Calculated properties

[r2SCAN+U] Ni₃OF₅ (#31): spacing between the uppermost valence band and the next one of like spin = 0.05 eV
[r2SCAN+U] RbBa₂Cr₂F₁₁ (#139): spacing between the uppermost valence band and the next one of like spin = 0.00 eV
[r2SCAN+rVV10] monoclinic europium(II) iodide: spacing between the uppermost valence band and the next one of like spin = 0.00 eV, E_VBM − E_VBM(opposite spin) = 2.35 eV
[r2SCAN+rVV10] NiAl₂Se₄ (#166): spacing between the uppermost valence band and the next one of like spin = 0.00 eV
[r2SCAN] GdPtF7 (P21/c): spacing between the uppermost valence band and the next one of like spin = 0.00 eV
[r2SCAN+U] CsAcMo₂O₇ (#123): spacing between the uppermost valence band and the next one of like spin = 0.00 eV
[r2SCAN+U] ZnMnIrO₆ (#163): spacing between the uppermost valence band and the next one of like spin = 0.00 eV
[r2SCAN] Rb₂CaPu₃O₁₂ (#5): spacing between the uppermost valence band and the next one of like spin = 0.57 eV
[r2SCAN+rVV10] Fr₂IrCl₆ (#225): spacing between the uppermost valence band and the next one of like spin = 0.00 eV
[r2SCAN+rVV10] NH₄NiWSe₄ (#1): spacing between the uppermost valence band and the next one of like spin = 0.32 eV
[r2SCAN] Sc₂TiS₄ (#12): spacing between the uppermost valence band and the next one of like spin = 0.15 eV
[r2SCAN+U+rVV10] C₃H₈CoN₂O₆ (#19): spacing between the uppermost valence band and the next one of like spin = 0.00 eV
[r2SCAN] Li₂SrOs₂O₇ (#139): spacing between the uppermost valence band and the next one of like spin = 0.00 eV
[r2SCAN] RuSbO₄ (#14): spacing between the uppermost valence band and the next one of like spin = 0.00 eV
[r2SCAN] Gd₂OSe₂ (#62): spacing between the uppermost valence band and the next one of like spin = 0.13 eV
[r2SCAN+U] KMnW₂O₈ (#12): spacing between the uppermost valence band and the next one of like spin = 0.68 eV
[r2SCAN] GdTmCu₂O₄ (#164): spacing between the uppermost valence band and the next one of like spin = 0.00 eV
[r2SCAN+U] iron oxyfluoride (#88): spacing between the uppermost valence band and the next one of like spin = 0.00 eV
[r2SCAN+U] Ba₂TiTaO₆ (#71): spacing between the uppermost valence band and the next one of like spin = 2.68 eV
[r2SCAN+rVV10] Fr₂VTeSe₂ (#12): spacing between the uppermost valence band and the next one of like spin = 0.00 eV
[r2SCAN+rVV10] KAg₂OsCl₈ (#2): spacing between the uppermost valence band and the next one of like spin = 0.02 eV
[r2SCAN+U] murdochite-type Mg₆MnO₈: spacing between the uppermost valence band and the next one of like spin = 0.00 eV
[r2SCAN+U] manganese(II) fluoride (#137): spacing between the uppermost valence band and the next one of like spin = 0.16 eV
[r2SCAN] LiCuF₃ (#9): spacing between the uppermost valence band and the next one of like spin = 0.04 eV